CuO (P4_2/mmc) by DFT-PBEsol -> elastic modulus C13 143.7 GPa, elastic modulus C33 372.0 GPa, elastic modulus C44 9.41 GPa
NiLi2H4 (I4/mmm) by DFT-PBEsol -> elastic modulus C13 7.46 GPa, elastic modulus C33 76.96 GPa, elastic modulus C44 6.91 GPa, Poisson's ratio (Voigt–Reuss–Hill average) 0.296, polycrystalline P-wave velocity 5.013 km s⁻¹, transverse sound velocity v_t of the polycrystalline aggregate 2.698 km s⁻¹
Ga3In2P5 (R3m) by DFT-PBEsol -> elastic modulus C13 40.03 GPa, elastic modulus C33 155.3 GPa, elastic modulus C44 36.28 GPa
SbBN2 (P-3m1) by rev-vdW-DF2 -> elastic modulus C13 4.93 GPa, elastic modulus C33 28.46 GPa, elastic modulus C44 2.48 GPa, Poisson's ratio (Voigt–Reuss–Hill average) 0.278
Pt2LiS3 (R-3m) by DFT-PBEsol -> elastic modulus C13 28.48 GPa, elastic modulus C33 53.60 GPa, elastic modulus C44 4.13 GPa, Poisson's ratio (Voigt–Reuss–Hill average) 0.366
Ag3SI (R3) by r²SCAN+D4 -> elastic modulus C13 38.77 GPa, elastic modulus C33 64.78 GPa, elastic modulus C44 9.14 GPa, Poisson's ratio (Voigt–Reuss–Hill average) 0.393, polycrystalline P-wave velocity 3.116 km s⁻¹, transverse sound velocity v_t of the polycrystalline aggregate 1.310 km s⁻¹
Zn2Mg5O7 (I4/mmm) by DFT-PBE -> elastic modulus C13 106.5 GPa, elastic modulus C33 259.3 GPa, elastic modulus C44 120.9 GPa
3R-NbS2 (R3m) by DFT (LDA) -> elastic modulus C13 14.16 GPa, elastic modulus C33 70.42 GPa, elastic modulus C44 12.58 GPa, Poisson's ratio (Voigt–Reuss–Hill average) 0.278